Compound  Symmetry  System  Functional  Remark  Result  experiment
Cd6S5Te  #157  -  r2SCAN  -  frequency of the lowest Γ-point optical mode (negative values denote imaginary frequencies) 38.83 1/cm  -
Ni8Zn  #139  -  HSE06  -  density of electronic states g(E) within roughly 0.2 eV on either side of the Fermi level 0.233 states/eV per atom; spin polarization near EF -7.72 %; maximum local spin moment 0.800 Bohr magnetons  -
V6Cr5Al  Immm  -  r2SCAN  -  ΔHf -0.01 eV atom⁻¹  -
BaHg4Sr2  #71  biaxial ε∥ = -4.5%, (001) plane  LAK  -  density of electronic states g(E) within roughly 0.2 eV on either side of the Fermi level 0.680 states/eV per atom  -
Ag3Rh2Sc3  #189  -  LDA  -  density of electronic states g(E) within roughly 0.2 eV on either side of the Fermi level 0.550 states/eV per atom  -
CaInIr  #62  -  HSE06  -  Debye temperature ΘD from the average sound velocity 213.3 K  -
TiSn3SSe7  P3m1  -  HSE06+D3  -  calculated E_gap 0.77 eV  -
Cu3MoS4  #215  -  PBEsol  -  atomic volume 19.3 Å^3/atom  -
CoGaLaSi  #63  -  PBEsol  -  ρ_calc 6.741 g cm⁻³; nearest-neighbor distance averaged over all atoms 2.547 angstrom; lattice parameter a 4.122 angstrom; cell length b 17.06 angstrom; c lattice constant 4.142 angstrom; average distance from the Co site to its 5 nearest neighbors 2.360 angstrom  -
AsS2Sb3Se  #8  -  r²SCAN+rVV10  -  ρ_calc 4.896 g cm⁻³; nearest-neighbor distance averaged over all atoms 2.398 angstrom; lattice parameter a 6.326 angstrom; cell length b 11.10 angstrom; β (conventional cell) 116.2 deg; average distance from the Sb site to its 2 nearest neighbors 2.711 angstrom  -
Br6CaSr2  #12  -0.75% axial strain in the [001] direction  rev-vdW-DF2  -  calculated lowest direct bandgap 4.115 eV  -
Al2MgPd5  #139  -  EAM (force field)  doubtful: it relaxed to a cell whose proportions differ from the given one's by over 8%  elastic constant C44 53.64 GPa; Poisson's ratio from the Hill-averaged bulk and shear moduli 0.377; polycrystalline P-wave velocity 4.859 km s⁻¹; transverse wave speed cT in a polycrystalline solid 2.158 km s⁻¹; Debye temperature ΘD from the average sound velocity 289.3 K  -
ordered Mn2FeIn0.5Ga0.5  #47  -  r2SCAN  -  net spin moment 2.09 μB per atom  -
NaO4U  #166  -  HSE06  -  density of electronic states g(E) within roughly 0.2 eV on either side of the Fermi level 0.156 states/eV per atom  -
AlBi2ClS4  #12  -  vdW-DF3-opt1  doubtful: it relaxed to a cell whose proportions differ from the given one's by over 8%  calculated lowest direct bandgap 1.662 eV  -
RhTi2  #139  +1.5% axial strain in the [001] direction  r2SCAN  -  atomic volume 15.3 Å^3/atom  -
NiGe  P213  -  RPA@r²SCAN  -  ΔHf -0.08 eV atom⁻¹  -
CaMgRb2Sb2  #115  -0.5% axial strain in the [001] direction  PBEsol  -  electron effective mass 0.16 m0  -
HgMg3S3Te  P3m1  -  HSEsol  -  calculated E_gap 0.84 eV  -
SnHg2Zn2S5  C2221  -  HSE06  -  calculated E_gap 0.76 eV  -
Ba3OSi  #74  -  MACE-MPA-0+D3(BJ) (machine-learned potential)  -  ΔHf -1.30 eV atom⁻¹  -
AuPd3  #65  at 3 GPa  LDA (VWN)  -  density of electronic states g(E) within roughly 0.2 eV on either side of the Fermi level 1.512 states/eV per atom; average Fermi velocity 2.724 10⁵ m/s  -
indium(II) sulfide  #139  at 0.5 GPa  HSE06  -  lattice parameter a 3.971 angstrom; c lattice constant 11.19 angstrom; ρ_calc 5.528 g cm⁻³; nearest-neighbor distance averaged over all atoms 2.504 angstrom; distance from sulfur to the closest atom in its first coordination shell 2.504 angstrom; maximum first-shell bond length around sulfur 2.825 angstrom  InS (orthorhombic, Pnnm) at ambient pressure: density = 5.2 g/cm³ (298 K)
V5W3Pd4  Imm2  -  HSE06  doubtful: it includes the strain energy of another functional's geometry  total energy minus that of the I4mm configuration in which 50% of pairs are unlike -78.90 meV per atom  -